Simulation summary

| crystal | system | theory | remark | relative electronic energy of intermediate 3 (adduct, separated reactants as zero) [kJ mol⁻¹] | E$_{el}$(TS4, Si–N cleavage) − E$_{el}$(separated reactants) [kJ mol⁻¹] | electronic energy of the product complex relative to the isolated reactants [kJ mol⁻¹] |
|---|---|---|---|---|---|---|
| cleavage by HF$_2$⁻ with NH$_4$⁺ of the Si–N bond of Si(OSiH$_3$)$_2$(NH$_2$)–NHSiH$_3$, a silicon oxynitride cluster, in aqueous medium | 3 extra explicit H2O, [preassociated etchant] = 1 M, associative mechanism | ωB97M-V/SMD//B3LYP-D4 | this method missed its lab check | -120.6 | -87.0 | -127.2 |